Computed values

At the r²SCAN+rVV10 level, CsScCdPo3 (Cmcm) shows a hole mass in the heaviest direction of 2.33 mₑ, a holes' distance to the next band at their edge of 0.12 eV, an electrons' least distance to the next band, among the states near their edge of 0.00 eV and a holes' least distance to the next band, among the states near their edge of 0.07 eV. According to r2SCAN, CsCrTe2 (R-3m) (remark: or more) has a hole mass in the heaviest direction of 50 mₑ. According to r²SCAN+rVV10, orthorhombic sodium tantalum oxide (NaTaO₃) (No. 74) has a hole mass in the heaviest direction of 21.375 mₑ, a holes' distance to the next band at their edge of 0.75 eV and a complexity factor of the electrons of 5.7. At the r2SCAN level, Mg2BiI (R-3m) (remark: or more) shows a hole mass in the heaviest direction of 50 mₑ. According to r²SCAN+rVV10, rhombohedral SrMg₄Sb₂Te₂ (No. 166) has a hole mass in the heaviest direction of 2.14 mₑ, a density-of-states mass of the holes of 2.25 mₑ, a holes' distance to the next band at their edge of 0.00 eV and a holes' least distance to the next band, among the states near their edge of 0.00 eV. According to a calculation of effective masses (r²SCAN on HSE06+D3's structure, without spin-orbit coupling), hexagonal MoSeS (No. 187) has a hole mass in the heaviest direction of 12.48 mₑ, a holes' distance to the next band at their edge of 0.76 eV, an electrons' least distance to the next band, among the states near their edge of 0.93 eV and a holes' least distance to the next band, among the states near their edge of 0.70 eV. According to r2SCAN, monoclinic PbSi₅O₁₂ (No. 12) has a hole mass in the heaviest direction of 2.17 mₑ, a holes' distance to the next band at their edge of 0.79 eV, an electrons' least distance to the next band, among the states near their edge of 2.30 eV, a holes' least distance to the next band, among the states near their edge of 0.61 eV, a distance from the electrons' edge to the other spin's of 0.00 eV and a distance from the holes' edge to the other spin's of 0.00 eV. According to r²SCAN+rVV10, NaSmSe2 (R-3m) has a hole mass in the heaviest direction of 1.09 mₑ, a density-of-states mass of the holes of 2.30 mₑ, a holes' distance to the next band at their edge of 0.00 eV and a holes' least distance to the next band, among the states near their edge of 0.00 eV. According to r²SCAN+rVV10, orthorhombic cesium copper palladium iodide (Cs₂CuPdI₅) (No. 25) has a hole mass in the heaviest direction of 2.83 mₑ, a holes' distance to the next band at their edge of 0.37 eV, an electrons' least distance to the next band, among the states near their edge of 3.03 eV, a holes' least distance to the next band, among the states near their edge of 0.02 eV, a greatest mass of either carrier in any direction of 2.83 mₑ and a greater of the two carriers' density-of-states masses of 2.43 mₑ. According to r²SCAN+rVV10, cubic calcium bismuth bromide (Ca₃BiBr₃) (No. 221) has a hole mass in the heaviest direction of 0.47 mₑ, a holes' distance to the next band at their edge of 0.00 eV, an electrons' least distance to the next band, among the states near their edge of 0.00 eV, a holes' least distance to the next band, among the states near their edge of 0.00 eV, a greatest mass of either carrier in any direction of 0.53 mₑ and a greater of the two carriers' density-of-states masses of 1.28 mₑ. At the r2SCAN level, trigonal silver yttrium telluride (AgYTe₂) (No. 156) shows a hole mass in the heaviest direction of 0.82 mₑ, a density-of-states mass of the holes of 1.55 mₑ, a holes' distance to the next band at their edge of 0.00 eV, a holes' least distance to the next band, among the states near their edge of 0.00 eV and a complexity factor of the electrons of 5.0. At the r²SCAN+rVV10 level, tetragonal BaMnAsF (No. 129) (remark: or more) shows a hole mass in the heaviest direction of 50 mₑ. According to r2SCAN, rhombohedral MgGa₂GeO₆ (No. 146) has a hole mass in the heaviest direction of 2.89 mₑ, a holes' distance to the next band at their edge of 0.24 eV, an electrons' least distance to the next band, among the states near their edge of 3.75 eV and a holes' least distance to the next band, among the states near their edge of 0.06 eV. At the r2SCAN level, Cs₂AgSbCl₆ double perovskite shows a hole mass in the heaviest direction of 0.44 mₑ, a holes' distance to the next band at their edge of 1.24 eV, an electrons' least distance to the next band, among the states near their edge of 1.82 eV, a holes' least distance to the next band, among the states near their edge of 1.13 eV, a distance from the electrons' edge to the other spin's of 0.00 eV and a distance from the holes' edge to the other spin's of 0.00 eV. According to r2SCAN, rock-salt CaTe (Fm-3m) has a hole mass in the heaviest direction of 0.611 mₑ and a holes' distance to the next band at their edge of 0.00 eV. At the r²SCAN+rVV10 level, In4TeSe5 (P1) shows a hole mass in the heaviest direction of 4.15 mₑ, a holes' distance to the next band at their edge of 0.07 eV, an electrons' least distance to the next band, among the states near their edge of 0.66 eV and a holes' least distance to the next band, among the states near their edge of 0.02 eV. According to r2SCAN, orthorhombic Ga₃BO₆ (No. 62) (remark: or more) has a hole mass in the heaviest direction of 50 mₑ. According to r2SCAN, Ga2SiO5 (Pnnm) has a hole mass in the heaviest direction of 15.5 mₑ, a holes' distance to the next band at their edge of 0.05 eV, an electrons' least distance to the next band, among the states near their edge of 2.31 eV, a holes' least distance to the next band, among the states near their edge of 0.00 eV, a distance from the electrons' edge to the other spin's of 0.00 eV and a distance from the holes' edge to the other spin's of 0.00 eV. According to r2SCAN, cubic strontium lead sulfide (Sr₃PbS₄) (No. 221) has a hole mass in the heaviest direction of 0.21 mₑ, a holes' distance to the next band at their edge of 1.43 eV, an electrons' least distance to the next band, among the states near their edge of 0.00 eV and a holes' least distance to the next band, among the states near their edge of 1.32 eV. According to r2SCAN, monoclinic iron selenide (Fe₂Se₃) (No. 9) has a hole mass in the heaviest direction of 2.533 mₑ and a holes' distance to the next band at their edge of 0.35 eV. At the r²SCAN+rVV10 level, tetragonal radium zinc arsenide (RaZn₂As₂) (No. 139) shows a hole mass in the heaviest direction of 0.87 mₑ, a holes' distance to the next band at their edge of 0.18 eV, an electrons' least distance to the next band, among the states near their edge of 0.93 eV, a holes' least distance to the next band, among the states near their edge of 0.11 eV, a mean mass of the heavier carrier of 0.34 mₑ and a contrast between the electrons' and the holes' directions of 37.0. According to r²SCAN+rVV10, orthorhombic Sr2Ge (Pnma) has a hole mass in the heaviest direction of 2.65 mₑ, a holes' distance to the next band at their edge of 0.01 eV, an electrons' least distance to the next band, among the states near their edge of 0.35 eV, a holes' least distance to the next band, among the states near their edge of 0.00 eV and a greatest mass of either carrier in any direction of 2.65 mₑ. According to r2SCAN, orthorhombic cadmium tin iodide (CdSnI₄) (No. 51) has a hole mass in the heaviest direction of 1.05 mₑ, a holes' distance to the next band at their edge of 0.50 eV, an electrons' least distance to the next band, among the states near their edge of 0.32 eV, a holes' least distance to the next band, among the states near their edge of 0.39 eV and a mean electron mass within the layers in r2SCAN of 0.18 mₑ. At the r²SCAN+rVV10 level, trigonal MgCd(OH)₄ (No. 164) (remark: or more) shows a hole mass in the heaviest direction of 50 mₑ. According to r²SCAN+rVV10, KCaI3 (Pnma) has a hole mass in the heaviest direction of 8.94 mₑ, a holes' distance to the next band at their edge of 0.07 eV, an electrons' least distance to the next band, among the states near their edge of 0.00 eV, a holes' least distance to the next band, among the states near their edge of 0.00 eV, a distance from the electrons' edge to the other spin's of 0.00 eV and a distance from the holes' edge to the other spin's of 0.00 eV. According to r²SCAN+rVV10, orthorhombic In₃I₂Cl (No. 63) has a hole mass in the heaviest direction of 0.72 mₑ, a holes' distance to the next band at their edge of 0.86 eV, an electrons' least distance to the next band, among the states near their edge of 0.70 eV, a holes' least distance to the next band, among the states near their edge of 0.77 eV and a mean mass of the heavier carrier of 0.33 mₑ. According to r2SCAN, triclinic lanthanum cadmium tin oxide (La₂Cd₃Sn₃O₁₂) (No. 1) (remark: or more) has a hole mass in the heaviest direction of 50 mₑ. At the r²SCAN+rVV10 level, orthorhombic Cs₂MnGeCl₆ (No. 38) shows a hole mass in the heaviest direction of 4.60 mₑ, a holes' distance to the next band at their edge of 1.49 eV, an electrons' least distance to the next band, among the states near their edge of 0.01 eV, a holes' least distance to the next band, among the states near their edge of 1.30 eV, a distance from the electrons' edge to the other spin's of 0.00 eV and a distance from the holes' edge to the other spin's of 0.00 eV. At the r²SCAN+rVV10 level, tetragonal thallium iron sulfide (TlFeS₂) (No. 131) shows a hole mass in the heaviest direction of 14.16 mₑ, a holes' distance to the next band at their edge of 0.01 eV, an electrons' least distance to the next band, among the states near their edge of 0.00 eV and a holes' least distance to the next band, among the states near their edge of 0.00 eV. At the r2SCAN level, B1 MnO shows a hole mass in the heaviest direction of 1.43 mₑ, a holes' distance to the next band at their edge of 0.00 eV, an electrons' least distance to the next band, among the states near their edge of 1.62 eV, a holes' least distance to the next band, among the states near their edge of 0.00 eV, a distance from the electrons' edge to the other spin's of 0.00 eV and a distance from the holes' edge to the other spin's of 0.00 eV. According to r²SCAN+rVV10, Cs2SnI6 (Fm-3m) has a hole mass in the heaviest direction of 1.16 mₑ, a holes' distance to the next band at their edge of 0.00 eV, an electrons' least distance to the next band, among the states near their edge of 4.03 eV, a holes' least distance to the next band, among the states near their edge of 0.00 eV and a greatest mass of either carrier in any direction of 1.16 mₑ. At the r2SCAN level, rhombohedral lithium platinum oxide (Li₈PtO₆) (No. 148) shows a hole mass in the heaviest direction of 3.10 mₑ, a holes' distance to the next band at their edge of 0.38 eV, an electrons' least distance to the next band, among the states near their edge of 0.21 eV and a holes' least distance to the next band, among the states near their edge of 0.16 eV.